| crystal | space group | theory | highest zone-centre line's Grüneisen parameter | highest zone-centre line's slope with pressure [cm⁻¹ per GPa] | highest vibration at Γ, without the longitudinal shift [cm⁻¹] | slope with pressure of the highest Raman-active line [cm⁻¹ per GPa] | bulk modulus under hydrostatic pressure [GPa] |
|---|---|---|---|---|---|---|---|
| orthorhombic PZT 40/60 (Pb5Zr2Ti3O15) | Pmm2, No. 25 | DFT-r2SCAN | -0.63 | -5.87 | 736 | -5.87 | 79 |